{"formula": "ordered Cd0.8Hg0.2S0.4Se0.6", "sg": "P1, no. 1", "case": "neutral Se-on-S antisite defect (SeS) (next to 4 Cd), 30 atoms per supercell", "xc": "HSE06 hybrid DFT", "avg. 1NN radial relaxation around the defect (+ outward, − inward) [Å]": 0.085, "maximum displacement of a host atom from its unrelaxed position [Å]": 0.088}
{"formula": "Co3IrHf4", "sg": "R-3m, no. 166", "case": "neutral Co-on-Ir antisite defect (CoIr), 32 atoms per supercell", "xc": "r2SCAN meta-GGA", "remark": "doubtful: the result may have an error that comes from the set-up or the analysis", "avg. 1NN radial relaxation around the defect (+ outward, − inward) [Å]": -0.021}
{"formula": "BiNiAsO5", "sg": "P-1, no. 2", "case": "neutral Bi vacancy defect (VBi), 32 atoms per supercell", "xc": "r2SCAN meta-GGA", "avg. 1NN radial relaxation around the defect (+ outward, − inward) [Å]": 0.119, "maximum displacement of a host atom from its unrelaxed position [Å]": 0.307}
{"formula": "La2AuSb4", "sg": "P-4m2", "case": "neutral Au vacancy, 28-atom cell", "xc": "r2SCAN meta-GGA", "avg. 1NN radial relaxation around the defect (+ outward, − inward) [Å]": -0.447, "maximum displacement of a host atom from its unrelaxed position [Å]": 0.487}
{"formula": "La2Rh4ZnGe3", "sg": "P-4m2", "case": "neutral Rh-on-Ge antisite (4-fold site), 30-atom cell", "xc": "r2SCAN meta-GGA", "avg. 1NN radial relaxation around the defect (+ outward, − inward) [Å]": 0.094, "maximum displacement of a host atom from its unrelaxed position [Å]": 0.182}
{"formula": "Sn4Ni2Pd", "sg": "R-3m, no. 166", "case": "neutral Sn vacancy defect (VSn) (10-fold site), 28 atoms per supercell", "xc": "r2SCAN meta-GGA", "avg. 1NN radial relaxation around the defect (+ outward, − inward) [Å]": -0.053, "maximum displacement of a host atom from its unrelaxed position [Å]": 0.233}
{"formula": "Zn2Cu4Y", "sg": "I4/mmm, no. 139", "case": "neutral Cu vacancy defect (VCu), 28 atoms per supercell", "xc": "r2SCAN meta-GGA", "avg. 1NN radial relaxation around the defect (+ outward, − inward) [Å]": -0.016, "maximum displacement of a host atom from its unrelaxed position [Å]": 0.186}
{"formula": "Sn3AgPd12", "sg": "P4/mmm, no. 123", "case": "neutral Pd vacancy defect (VPd) (site 5 of 5), 32 atoms per supercell", "xc": "r2SCAN meta-GGA", "avg. 1NN radial relaxation around the defect (+ outward, − inward) [Å]": -0.044, "maximum displacement of a host atom from its unrelaxed position [Å]": 0.129}
{"formula": "RhSrGe2Si", "sg": "I4mm, no. 107", "case": "neutral Ge vacancy defect (VGe), 25 atoms per supercell", "xc": "r2SCAN meta-GGA", "avg. 1NN radial relaxation around the defect (+ outward, − inward) [Å]": 0.102, "maximum displacement of a host atom from its unrelaxed position [Å]": 0.155}
{"formula": "Rh9MoTi2", "sg": "P4/mmm, no. 123", "case": "neutral Rh vacancy defect (VRh) (site 3 of 4), 48 atoms per supercell", "xc": "r2SCAN meta-GGA", "avg. 1NN radial relaxation around the defect (+ outward, − inward) [Å]": -0.022, "maximum displacement of a host atom from its unrelaxed position [Å]": 0.033}
{"formula": "Pt2K3O4", "sg": "Cmcm, no. 63", "case": "neutral K vacancy defect (VK) (6-fold site), 36 atoms per supercell", "xc": "r2SCAN meta-GGA", "avg. 1NN radial relaxation around the defect (+ outward, − inward) [Å]": 0.112, "maximum displacement of a host atom from its unrelaxed position [Å]": 0.269}
{"formula": "CrPt2", "sg": "Fmmm", "case": "neutral Pt vacancy, 36-atom cell", "xc": "r2SCAN meta-GGA", "avg. 1NN radial relaxation around the defect (+ outward, − inward) [Å]": -0.033, "maximum displacement of a host atom from its unrelaxed position [Å]": 0.052}
{"formula": "TaCoBaO5", "sg": "C2/c, no. 15", "case": "neutral Co vacancy defect (VCo), 32 atoms per supercell", "xc": "HSE06 hybrid DFT", "avg. 1NN radial relaxation around the defect (+ outward, − inward) [Å]": 0.222, "maximum displacement of a host atom from its unrelaxed position [Å]": 0.376}
{"formula": "Ti2NbB4", "sg": "Immm", "case": "neutral B vacancy (3-fold site), 35-atom cell", "xc": "r2SCAN meta-GGA", "avg. 1NN radial relaxation around the defect (+ outward, − inward) [Å]": 0.086, "maximum displacement of a host atom from its unrelaxed position [Å]": 0.101}
{"formula": "InAl3AsSb3", "sg": "Amm2", "case": "neutral Al vacancy (next to 1 As and 3 Sb), 32-atom cell", "xc": "r2SCAN meta-GGA", "avg. 1NN radial relaxation around the defect (+ outward, − inward) [Å]": -0.167, "maximum displacement of a host atom from its unrelaxed position [Å]": 0.218}
{"formula": "Ga4Al3N5P2", "sg": "Cm", "case": "neutral N vacancy (site 5 of 5), 28-atom cell", "xc": "r2SCAN meta-GGA", "avg. 1NN radial relaxation around the defect (+ outward, − inward) [Å]": -0.088, "maximum displacement of a host atom from its unrelaxed position [Å]": 0.378}